Calculated properties

r2SCAN run on Fe6BC (Pmc21), (110) facet finished: work function = 4.1 eV
PBEsol run on Rh5La7 (Cm) finished: logarithmic mean energy of the phonons that couple = 7.2 meV, London penetration depth without defects = 104 nm, coherence length without defects = 155 nm, spread of the superconducting gap over the Fermi surface = 37 %, product of λ and the phonons' mean square energy = 50 meV²
r2SCAN run on HfAg3Te4 (P-43m) finished: bulk modulus = 15 GPa
an index that was given by hand run on In4Se3S (P63mc), gap: HSE06, wavelength: 1550, height: 310 (remark: with an index that was given by hand) finished: least pitch of two waveguides at 1550 nm = 1302 nm, highest principal refractive index at 1550 nm = 2.88
derived from AMSET without the carriers' screening of phonons (r2SCAN's bands fitted to HSE06's, with spin-orbit coupling), and from the phonons' Boltzmann equation (r2SCAN) run on chalcopyrite copper gallium disulfide finished: peak figure of merit with electrons at 600 K for the lattice scaled from 300 K = 0.069
HSE06 with spin-orbit coupling run on AuKS (Cmcm) finished: inversion energy by HSE06 (negative if inverted) = 3.16 eV, band gap by HSE06 with spin-orbit coupling = 2.94 eV, topological band gap by HSE06 = 0.00 eV
r2SCAN run on CdCu2SiTe2Se2 (Fmm2) finished: electronic permittivity by r2SCAN = 9.74
optB86b-vdW run on Ag4SnSe5 (P1), no spin finished: density = 6.47 g/cm³
r2SCAN run on TiHf3O8 (P-1) finished: lattice thermal conductivity in its best direction at 300 K by the Boltzmann equation in r2SCAN = 5.09 W/(m K)
r2SCAN+DMFT at 600 K with no U on the anions run on Ni4MgO6 (Cmcm) finished: weight of the conductivity under 0.5 eV by DMFT, as a share of the bands' = 29 %, daylight transmittance of a metal's 10 nm film by DMFT = 64 %, solar absorptance of a flat surface by DMFT = 63.9 %, absorption coefficient at 5000 nm by DMFT = 16.9 per μm, reflectance at 5000 nm by DMFT = 74 %, paramagnet's gap in DMFT's optics = 0.0 eV
r2SCAN with the coupling to phonons run on TmP (Fm-3m) finished: Sommerfeld coefficient γ in r2SCAN, with any correction for spin-orbit coupling = 0.40 mJ/(mol K²)
r2SCAN+rVV10 run on Rb5TbO4 (Pmmn) finished: density = 4.36 g/cm³, energy above competing phases = 24 meV/atom